(001)-oriented CuCl2 surface, ligand transfer Cl* + HCOOH → HCOO* + HCl, which hands HCOO to a top Cu atom (originally bonded to 4 Cl), 1.67 nm² supercell by r²SCAN+rVV10 (remark: a lower magnetic state may exist) -> length of the newly formed O-Cu bond in the product 1.94 Å